Within r²SCAN on HSE06 geometries, Ta_Hf–N_O in HfO2 (hafnium dioxide) (Pca2_1) (charge +1, spin 1/2, on the O site with 3 Hf at a mean 2.10 Å, about C1 symmetry, nucleus: O with 1 Ta at 2.07 Å and 2 Hf at 2.08 to 2.18 Å, 2.63 Å from the atom with the most spin) (remark: the electron may be partly the host's own; in a test radical the isotropic part was over 25% off the all-electron value) is found to have an isotropic ¹⁷O hyperfine coupling a of -9.04 MHz and an axial ¹⁷O hyperfine coupling b (A∥ = a + 2b) of -7.09 MHz.